DFT results

wz-GaN:Li,Ta with 4.17% Li and 4.17% Ta as percentages of all cation sites, zero pressure, single Ga₄₄Li₂Ta₂N₄₈ SQS realization, uniform (no nucleation or domain walls) switching through the layered hexagonal structure / PBEsol (remark: the same calculation in r2SCAN+rVV10 missed its lab check; real films switch at far lower fields) / intrinsic coercive field from max. dE/dP along the path, forward switching 32.0 MV/cm / intrinsic coercive field from max. dE/dP along the path, backward switching 29.9 MV/cm
hydroxylated monoclinic HfO₂ (1̄11) facet with 2.3 terminal OH and 2.3 μ-OH groups per nm², Sn atom (bonded to 4 N, and to O of the surface) of intact adsorbed Sn(NMe2)4, θ = 0.76 nm⁻² / r²SCAN ΔSCF on r²SCAN+rVV10 geometries (remark: not checked against measurements; at best metastable, as a reacted form is lower) / Sn 3d5/2 XPS shift relative to Sn bonded to 4 N in tetrakis(dimethylamido)tin vapor -0.23 eV / initial-state part of the Sn 3d5/2 shift (relative to Sn bonded to 4 N in gaseous Sn(NMe2)4) 0.79 eV / final-state (screening) part of the Sn 3d5/2 shift (relative to Sn bonded to 4 N in gaseous Sn(NMe2)4) -1.02 eV
formation of W(NH₂NH)(OH)F₄ from WOF₄ and N₂H₄ via gas-phase addition / r²SCAN-D4//ωB97X-D3(BJ) (remark: not checked against measurements) / enthalpy change from reactants to products at 298 K -44.6 kJ/mol
Ru (P63/mmc), ordered alloy with Pb on 1 of 16 Ru sites, neutral Ru15Pb cell of symmetry P-6m2, in tension along [0001], other stresses relaxed / r²SCAN (remark: run without spin, though a magnetic state lies lower at the highest stress) / dilatation at 12.5% applied strain in tension 7.1 % / dilatation at 15% applied strain in tension 8.5 % / dilatation at 17.5% applied strain in tension 9.9 %
the reaction CH2CH* → CH2* + CH* on Co/Si-terminated CoSi2(110) / harmonic transition-state theory on RPBE//rev-vdW-DF2 / log10 of the forward rate constant in s⁻¹ at 200 °C 0.6 / log10 of the forward rate constant in s⁻¹ at 300 °C 2.8 / log10 of the forward rate constant in s⁻¹ at 400 °C 4.3 / log10 of the backward rate constant in site⁻¹ s⁻¹ at 300 °C and unit coverages 2.0
β-Si3N4 (P63/m), Mg on Si's site next to Si on N's site, on the N site with 3 Si neighbours at a mean 1.74 Å, net spin 1 μB at charge -2 and 0 μB at charge -3 / HISS (remark: the pair isn't bound at some charges; such values missed their lab check) / emission linewidth at 0 K for hole capture by the -3 charge state 0.58 eV
(0001)-oriented wurtzite-phase ZnO, surface-hydroxylated to 5.6 bridging OH groups/nm², surface Zn atom (bonded to 4 O, and to F of the adsorbate; 1.1 Å below the adsorbate-free surface's top heavy atom) beside intact adsorbed ClF3, θ = 0.92 nm⁻² / PBEsol ΔSCF on r²SCAN+rVV10 geometries (remark: its lab check passed, but had no case like this; the slab has an unscreened polarization field; partly dissociated, with a bond stretched by over 18%; the slab's own field lowers the top's lines by roughly 0.2 eV against the substrate's; at best metastable, as a reacted form is lower; a bond of the surface opens) / Zn 2p3/2 CLS relative to the substrate component 0.17 eV
clean GaAs(110), strained by −1.5% in its plane, reaction AsH3(g) → AsH2* + H* (dissociative adsorption; AsH2 goes to the Ga atom and H to the As atom) at two bonded surface atoms (bare Ga and bare As), 1.31 nm² cell / HSE06-D3(BJ)//r²SCAN+rVV10 (remark: not checked against measurements) / adsorption energy before reaction (negative if bound) -0.83 eV / reaction energy from separated reactants to product -0.32 eV / reaction energy for the lowest-energy site found, from separated reactants to product -0.91 eV
amorphous GaZnO_x (Ga/Zn = 2/1), Ga atom (neighbours O at 1.88, 1.89, 1.90, 1.99 and 2.12 Å; nearest metal Ga at 2.88 Å; 6.07 Å from the defect) at an O vacancy holding one H (charge 0; as H on metal; the missing O was bonded to 2 Ga and 2 Zn; nearest metals Zn at 1.9 Å, Ga at 2.0 Å, Zn at 2.4 Å, Ga at 2.4 Å and Zn at 3.4 Å) / HSE06 on r²SCAN geometries (remark: a learned potential made the glass; it may ionize in a larger cell; this form is never the stable one in HSE06) / spin-up minus spin-down s-electron count in the atomic PAW sphere 0.007 electrons / spin-up minus spin-down p occupancy of the atom's PAW sphere 0.004 electrons / d-orbital spin population in the atom's PAW sphere 0.001 electrons
Al(N,N'-dimethylacetamidinate)(CH₃)₂ fragment on Al/Ir-terminated IrAl(110), Me-amd: N,N'-dimethylacetamidinate / detailed balance with unit sticking on optB88-vdW//rev-vdW-DF2 (remark: the same calculation in rev-vdW-DF2 missed its lab check on binding energies) / log10(k_des/s⁻¹) at 200 °C 0.8
SiC (P63mc), interstitial Si at the threading edge (a-type) dislocation, 4H polytype, Burgers vector 1/3⟨11-20⟩, line along [0001], glide plane (1-100), lowest core structure found, one defect per 10.1 Å of line / HSE06 on r²SCAN geometries (remark: the same calculation in r2SCAN missed its lab check in Si; may not be converged with the cell's size; a better reconstructed core would probably bind less; may include the metastable core's own relaxation) / Eb to the dislocation (Eb > 0 attractive), EF at midgap, q_core = 0, q_bulk = +2 10.55 eV / binding energy to the dislocation in charge state +2 (positive = attractive) 9.15 eV / binding energy to the dislocation in charge state 0 (positive = attractive) 11.75 eV
BF₂(ads) → BF(ads) + F(ads) on the Ir(100) surface / r²SCAN+rVV10//rev-vdW-DF2 (remark: the same calculation in rev-vdW-DF2 missed its lab check) / activation energy from the adsorbed reactant 0.70 eV
(101) surface of α-cristobalite SiO₂ with 4.9 Q³ silanols per nm², reaction Ga-O-H* + Sn(NMe2)4 → Ga-O-Sn(NMe2)3* + HNMe2 (next cycle's ligand exchange; following O-H* + GaMe3 → O-GaMe2* + CH4 and then O-GaMe2* + H2O → O-GaMe(OH)* + CH4 and then O-GaMe(OH)* + H2O → O-Ga(OH)2* + CH4; the grafted Ga is bonded to one O and one OH of the surface), lateral cell size 1.63 nm² / transition-state theory on RPBE//r²SCAN+rVV10 (remark: r2SCAN+rVV10 missed its lab check on barriers; a barrierless path may exist; a lower path may exist; the starting surface has a lower form) / log10(k/s⁻¹) from the adsorbed state at 100 °C 8.8 / log10(k/s⁻¹) from the adsorbed state at 200 °C 9.7 / log10(k/s⁻¹) from the adsorbed state at 300 °C 10.3 / log10(k/s⁻¹) from the adsorbed state at 400 °C 10.8
zinc blende GaN with Mg on 8.33% of the cation sites and Ta on 4.17% of the cation sites, stress-free, one quasi-random Ga42Mg4Ta2N48 cell / HSE06 on r²SCAN+rVV10 geometries (remark: not checked against measurements) / energy relative to the wurtzite phase 59.9 meV per formula unit
amorphous Ga-Zn oxide (Ga:Zn = 5:1), O atom (neighbours Ga at 1.80 Å (which has 4 O), Ga at 1.84 Å (3 O); 2.34 Å from the defect) at an O vacancy (charge 0; the missing O was bonded to 3 Ga; nearest metals Ga at 1.2 Å, Ga at 1.7 Å, Ga at 2.6 Å, Ga at 3.1 Å and Ga at 3.1 Å) / LAK ΔSCF on r²SCAN geometries (remark: not checked against measurements; a learned potential made the glass; includes a lasting rearrangement of the glass) / O 1s core-level binding energy shift relative to the O average in the defect-free film -0.79 eV
perovskite SrZrO3 with 2 N for O and 1 O vacancy in 8 formula units, lowest arrangement found, stress-free, space group P1 / r²SCAN+rVV10 (remark: not checked against measurements) / O character of the CBM 0.22 / N character of the CBM 0.10